PBEsol gives Zn2Pb3MgTe6 in P3m1 (on the lattice of MgCd3Zn2Te6) a mean distance to the nearest neighbour of 2.735 Å and a mean distance from the Pb site to its 4 nearest neighbours of 2.934 Å. PBE gives MnP-type FeAs in Pnma (+3.6% shear strain between [001] and [100]) a mean distance to the nearest neighbour of 2.336 Å, a shortest distance from As to its first shell of neighbours of 2.308 Å and a longest distance from As to its first shell of neighbours of 2.547 Å. PBEsol gives FeCoPtNi in Pmmm (+1.5% shear strain between [010] and [100]) a mean distance to the nearest neighbour of 2.529 Å, a shortest distance from Pt to its first shell of neighbours of 2.529 Å and a longest distance from Pt to its first shell of neighbours of 2.586 Å. PBEsol predicts that NiFeMn in P3m1 (+3.6% shear strain between [0001] and [1-100]) has a mean distance to the nearest neighbour of 2.363 Å, a shortest distance from Fe to its first shell of neighbours of 2.327 Å and a longest distance from Fe to its first shell of neighbours of 2.523 Å. PBEsol gives a two-dimensional (2D) nanosheet of MoWSe3Te (+1.5% uniaxial strain along a shortest lattice vector, other dimensions held) a mean distance to the nearest neighbour of 2.549 Å, a height between the outermost atoms of 3.526 Å, a shortest distance from Mo to its first shell of neighbours of 2.515 Å and a longest distance from Mo to its first shell of neighbours of 2.696 Å. PBEsol gives ScCu2PS2 in I4/mmm (-3% uniaxial strain along [100], other dimensions held) a mean distance to the nearest neighbour of 2.371 Å, a shortest distance from S to its first shell of neighbours of 2.279 Å and a longest distance from S to its first shell of neighbours of 2.564 Å. PBEsol predicts that Zn3S2Se in P3m1 (+3.6% biaxial strain in the (0001) plane, other dimensions held) has a mean distance to the nearest neighbour of 2.384 Å, a shortest distance from Zn to its first shell of neighbours of 2.347 Å and a longest distance from Zn to its first shell of neighbours of 2.474 Å. PBEsol gives MnTe in Cmcm (+2.4% uniaxial strain along [010], other dimensions held) a mean distance to the nearest neighbour of 2.743 Å, a shortest distance from Te to its first shell of neighbours of 2.743 Å and a longest distance from Te to its first shell of neighbours of 2.876 Å. PBE predicts that Li3PO4 in Pmn21 (on the lattice of Li3VO4) has a mean distance to the nearest neighbour of 1.728 Å and a mean distance from the P site to its 4 nearest neighbours of 1.569 Å. rVV10 gives ordered WSe0.5Te1.5 in P3m1 (+3.6% biaxial strain in the (0001) plane, other dimensions held) a mean distance to the nearest neighbour of 2.736 Å, a shortest distance from Se to its first shell of neighbours of 2.640 Å and a longest distance from Se to its first shell of neighbours of 2.640 Å. r²SCAN gives ScBiAu2O4 in P-3m1 (on the lattice of Au2BiGaO4) a mean distance to the nearest neighbour of 2.076 Å and a mean distance from the Sc site to its 6 nearest neighbours of 2.121 Å. PBEsol predicts that NiPtFe2 in Pmmm (+2.4% uniaxial strain along [010], other dimensions held) has a mean distance to the nearest neighbour of 2.499 Å, a shortest distance from Pt to its first shell of neighbours of 2.574 Å and a longest distance from Pt to its first shell of neighbours of 2.643 Å. LDA predicts that Cu2FeSnS4 in Fmm2 (+4.5% biaxial strain in the (100) plane, other dimensions held) has a mean distance to the nearest neighbour of 2.304 Å, a shortest distance from Cu to its first shell of neighbours of 2.303 Å and a longest distance from Cu to its first shell of neighbours of 2.330 Å. PBE predicts that GaCuSSe in P3m1 (+1% biaxial strain in the (11-20) plane, other dimensions held) has a mean distance to the nearest neighbour of 2.375 Å, a shortest distance from Ga to its first shell of neighbours of 2.401 Å and a longest distance from Ga to its first shell of neighbours of 2.495 Å. PBE gives ScAlN2 in P3m1 (on the lattice of InAlN2) a mean distance to the nearest neighbour of 1.989 Å and a mean distance from the Sc site to its 4 nearest neighbours of 2.108 Å. PBEsol predicts that Cu5Au3O4 in C2 (on the lattice of In3Cu5O4) has a mean distance to the nearest neighbour of 1.945 Å and a mean distance from the Au site to its first shell of neighbours of 2.375 Å. PBE+D3(BJ) predicts that TiZrHf2S8 in P2/m (-3% biaxial strain in the (001) plane, other dimensions held) has a mean distance to the nearest neighbour of 2.472 Å, a shortest distance from S to its first shell of neighbours of 2.423 Å and a longest distance from S to its first shell of neighbours of 2.521 Å. PBE+D3(BJ) gives ordered Hf0.75Zr0.25S2 in P2/m (on the lattice of Hf3TiS8) a mean distance to the nearest neighbour of 2.528 Å and a mean distance from the Zr site to its 6 nearest neighbours of 2.539 Å. PBE gives ordered In0.6Ga0.4As in Cm (-3% biaxial strain in the (100) plane, other dimensions held) a mean distance to the nearest neighbour of 2.496 Å, a shortest distance from As to its first shell of neighbours of 2.434 Å and a longest distance from As to its first shell of neighbours of 2.647 Å. PBEsol gives TiZrCa2O6 in Pmm2 (on the lattice of Pb2ZrTiO6) a mean distance to the nearest neighbour of 2.013 Å and a mean distance from the Ca site to its 8 nearest neighbours of 2.651 Å. PBE predicts that Pt3W in I4/mmm (-2.25% biaxial strain in the (001) plane, other dimensions held) has a mean distance to the nearest neighbour of 2.709 Å, a shortest distance from W to its first shell of neighbours of 2.709 Å and a longest distance from W to its first shell of neighbours of 2.783 Å. PBE gives GaYP2 in P-4m2 (on the lattice of InGaP2) a mean distance to the nearest neighbour of 2.426 Å and a mean distance from the Y site to its 4 nearest neighbours of 2.613 Å. PBEsol predicts that a two-dimensional (2D) nanosheet of NbHfS4 (+2.4% uniaxial strain along a shortest lattice vector, other dimensions held) has a mean distance to the nearest neighbour of 2.483 Å, a height between the outermost atoms of 2.979 Å, a shortest distance from S to its first shell of neighbours of 2.467 Å and a longest distance from S to its first shell of neighbours of 2.523 Å. PBE gives wurtzite ZnS in P63mc (-3.6% biaxial strain in the (11-20) plane, other dimensions held) a mean distance to the nearest neighbour of 2.299 Å, a shortest distance from S to its first shell of neighbours of 2.299 Å and a longest distance from S to its first shell of neighbours of 2.307 Å. PBE predicts that ordered Cd0.2Zn0.8O in R3m (on the lattice of MgZn4O5) has a mean distance to the nearest neighbour of 1.970 Å and a mean distance from the Cd site to its 4 nearest neighbours of 2.146 Å. PBEsol predicts that a sheet of NbSnSe4 has a mean distance to the nearest neighbour of 2.609 Å, a height between the outermost atoms of 3.145 Å, a lattice constant a of 3.576 Å, a lattice constant b of 6.707 Å and a mean distance from the Se site to its 3 nearest neighbours of 2.663 Å. PBE predicts that AlBa3As3 in Cmce (+0.75% shear strain between [010] and [001]) has a mean distance to the nearest neighbour of 2.882 Å, a shortest distance from As to its first shell of neighbours of 2.534 Å and a longest distance from As to its first shell of neighbours of 2.548 Å. PBEsol predicts that LaAlO3 in Imma (+2% uniaxial strain along [001], other dimensions held) has a mean distance to the nearest neighbour of 2.023 Å, a shortest distance from La to its first shell of neighbours of 2.466 Å and a longest distance from La to its first shell of neighbours of 3.004 Å. PBEsol gives columbite-type Nb2MgO6 (+1.5% shear strain between [100] and [010]) a mean distance to the nearest neighbour of 1.891 Å, a shortest distance from O to its first shell of neighbours of 1.805 Å and a longest distance from O to its first shell of neighbours of 2.314 Å. PBEsol gives TiZrPb2O6 in Pmm2 (+3% biaxial strain in the (001) plane) (remark: doubtful: the cells may differ in a second way, such as a distortion that only some of them made, so their differences needn't come from the stated change) a mean distance to the nearest neighbour of 2.018 Å, a shortest distance from Ti to its first shell of neighbours of 1.812 Å, a longest distance from Ti to its first shell of neighbours of 2.254 Å and a strain normal to the (001) plane of -4.529 %. PBE gives Ti2ZrBa3O9 in Cmmm (+3% uniaxial strain along [100], other dimensions held) a mean distance to the nearest neighbour of 2.186 Å, a shortest distance from O to its first shell of neighbours of 1.995 Å and a longest distance from O to its first shell of neighbours of 2.152 Å. PBEsol predicts that a two-dimensional (2D) nanosheet of VS2 (on the lattice of WS2) has a mean distance to the nearest neighbour of 2.344 Å, a height between the outermost atoms of 2.964 Å and a mean distance from the V site to its 6 nearest neighbours of 2.344 Å.